DFT results

Within r²SCAN, orthorhombic Al$_4$ScN$_5$ [Immm, no. 71] (-1.2% (001) biaxial strain) is found to have an a-axis length of 2.877 Å, a unit-cell edge length b of 4.149 Å, a unit-cell parameter c of 14.67 Å, a volumetric mass density of 4.228 g cm⁻³, a mean NN distance of 2.010 Å and a smallest first-neighbour distance of aluminum of 1.979 Å.

Fe2IrRh3Pt3 [Cm] was studied in GGA-PBEsol (remark: not the ground state), where its a-axis length equals 8.440 Å, its unit-cell edge length b equals 3.821 Å, its unit-cell parameter c equals 8.035 Å, its volumetric mass density equals 16.14 g cm⁻³, its mean NN distance equals 2.638 Å and its cell angle beta (conventional cell) equals 108.0 degrees.